DFT results

- amorphous InGaZnO4 of low density (5.24 g/cm³), Ga atom (bonded to 5 O; 3.64 Å from the defect) at interstitial H (charge -1; as H on metal; nearest metals Ga at 1.5 Å, Zn at 2.7 Å, Ga at 2.8 Å, Ga at 3.0 Å and In at 3.0 Å): HSE06 on r2SCAN geometries (remark: such values missed their lab check; a learned potential made the glass; usually not the lowest form at this charge) ⁷¹Ga C_Q -23.9 MHz